Calculated properties

* alpha-cristobalite SiO2 (101) surface carrying 4.9 × 10¹⁴ single silanols/cm², band of the Si-O stretch of O bonded to Ga and Si (mixed with the Ga-O stretch of O bonded to Ga and Si; one mode per cell) at the reacting site before the step Ga-O-H* + HfCl4 → Ga-O-HfCl3* + HCl (earlier: GaMe3 binds at O-H and loses Me as CH4, then H2O replaces the grafted group's Me with OH, releasing CH4 (twice)), 1.6 nm² surface cell: r2SCAN+rVV10 (remark: not checked against measurements) per-cell infrared absorption intensity for light polarized normal to the surface 89 km/mol